Computed values

r²SCAN predicts that Zn5Au6Ni (Immm, #71) has an interband ε2 (0.5 eV) of 79, an interband ε2 (0.75 eV) of 40, an interband ε2 (1 eV) of 34, an interband ε2 (1.25 eV) of 31, an interband ε2 (1.5 eV) of 24 and an interband ε2 (2 eV) of 12.
r2SCAN+rVV10 predicts that Y2CaSe2S2 (P2/m, #10) has a shear modulus of 34.1 GPa, a Young's modulus of 83.4 GPa, a Poisson ratio of 0.22, a density of 3.91 g/cm³, a hydrostatic bulk modulus of 49.4 GPa and a universal anisotropy index of 0.41.